Calculated properties

a neutral N atom interacting with a neutral Lu atom in vacuum (lowest unrestricted SCF solution located) was studied in scalar-relativistic r²SCAN, where its S² expectation value at an internuclear distance of 0.2 Å equals 1.00, its S² expectation value at an internuclear distance of 0.25 Å equals 1.00, its S² expectation value at an internuclear distance of 0.3 Å equals 1.00, its S² expectation value at an internuclear distance of 0.35 Å equals 1.00, its S² expectation value at an internuclear distance of 0.4 Å equals 1.00 and its S² expectation value at an internuclear distance of 0.45 Å equals 1.00.

Within scalar-relativistic r²SCAN, a neutral Xe atom interacting with a neutral Re atom in vacuum (lowest unrestricted SCF solution located) is found to have a S² expectation value at an internuclear distance of 2.6 Å of 8.78, a S² expectation value at an internuclear distance of 2.8 Å of 8.79, a S² expectation value at an internuclear distance of 3 Å of 8.79, a S² expectation value at an internuclear distance of 3.25 Å of 8.79, a S² expectation value at an internuclear distance of 3.5 Å of 8.79 and a S² expectation value at an internuclear distance of 3.75 Å of 8.79.

a neutral B atom interacting with a neutral Kr atom in vacuum (lowest unrestricted SCF solution located) was studied in scalar-relativistic r²SCAN, where its S² expectation value at an internuclear distance of 0.9 Å equals 0.76, its S² expectation value at an internuclear distance of 1 Å equals 0.76, its S² expectation value at an internuclear distance of 1.1 Å equals 0.76, its S² expectation value at an internuclear distance of 1.2 Å equals 0.76, its S² expectation value at an internuclear distance of 1.3 Å equals 0.76 and its S² expectation value at an internuclear distance of 1.4 Å equals 0.76.

Within scalar-relativistic r²SCAN, a neutral He atom interacting with a neutral I atom in vacuum (lowest unrestricted SCF solution located) is found to have a S² expectation value at an internuclear distance of 2.4 Å of 0.76, a S² expectation value at an internuclear distance of 2.6 Å of 0.76, a S² expectation value at an internuclear distance of 2.8 Å of 0.76 and a S² expectation value at an internuclear distance of 3 Å of 0.76.

a neutral Ca atom interacting with a neutral Xe atom in vacuum (lowest unrestricted SCF solution located) was studied in scalar-relativistic r²SCAN, where its S² expectation value at an internuclear distance of 0.25 Å equals 2.01, its S² expectation value at an internuclear distance of 0.3 Å equals 2.78, its S² expectation value at an internuclear distance of 0.35 Å equals 2.01, its S² expectation value at an internuclear distance of 0.4 Å equals 2.01, its S² expectation value at an internuclear distance of 0.45 Å equals 0.00 and its S² expectation value at an internuclear distance of 0.5 Å equals 0.00.

Within scalar-relativistic r²SCAN, a neutral Be atom interacting with a neutral Co atom in vacuum (lowest unrestricted SCF solution located) is found to have a S² expectation value at an internuclear distance of 0.35 Å of 0.75, a S² expectation value at an internuclear distance of 0.4 Å of 0.75, a S² expectation value at an internuclear distance of 0.45 Å of 0.75, a S² expectation value at an internuclear distance of 0.5 Å of 0.75, a S² expectation value at an internuclear distance of 0.6 Å of 0.75 and a S² expectation value at an internuclear distance of 0.7 Å of 0.75.

Within scalar-relativistic r²SCAN, a neutral Al atom interacting with a neutral Sb atom in vacuum (lowest unrestricted SCF solution located) is found to have a S² expectation value at an internuclear distance of 1.2 Å of 0.00, a S² expectation value at an internuclear distance of 1.3 Å of 0.00, a S² expectation value at an internuclear distance of 1.4 Å of 0.00, a S² expectation value at an internuclear distance of 1.5 Å of 0.00, a S² expectation value at an internuclear distance of 1.6 Å of 0.00 and a S² expectation value at an internuclear distance of 1.8 Å of 0.00.

Within scalar-relativistic r²SCAN, an isolated pair of neutral Ge and Mo atoms (lowest electronic state found, spin-unrestricted) is found to have a S² expectation value at an internuclear distance of 0.7 Å of 0.00, a S² expectation value at an internuclear distance of 0.8 Å of 0.00, a S² expectation value at an internuclear distance of 0.9 Å of 0.00, a S² expectation value at an internuclear distance of 1 Å of 0.00, a S² expectation value at an internuclear distance of 1.1 Å of 0.00 and a S² expectation value at an internuclear distance of 1.2 Å of 2.01.